First-principles data

* YOBr in P4/nmm: HSE06 hybrid DFT computed smallest direct gap 5.78 eV
* rhombohedral phosphorus sesquisulfide (P₄S₃) in R3m, no. 160: HSE06 hybrid DFT computed smallest direct gap 3.67 eV
* rhombohedral RbInZrBr₆ in R3, no. 146: HSE06 hybrid DFT computed smallest direct gap 3.40 eV
* rhombohedral Li₂PbTeO₆ in R3, no. 146: HSE06 hybrid DFT computed smallest direct gap 2.64 eV